Calculated properties

Ru₆V₅Mg in Immm was studied in r²SCAN+rVV10 (remark: doubtful: it includes the strain energy of another functional's geometry), where its heat of formation equals -0.31 eV/atom.

BaCoS2O8 in C2/m was studied in WC, where its magnetic moment equals 0.25 Bohr magnetons per atom.

In substituting for Si (4-fold site) in SnSi3CGe3 in Amm2 (1 in 12) was studied in AM05 (remark: doubtful: it includes the strain energy of another functional's geometry), where its substitution energy E_sub equals -0.69 eV.

The (100) surface of Zr₂Mn₂CGe₂ in I4/mmm (5.7-Å-thick slab) was studied in r2SCAN, where its magnetic moment equals 0.98 Bohr magnetons per atom.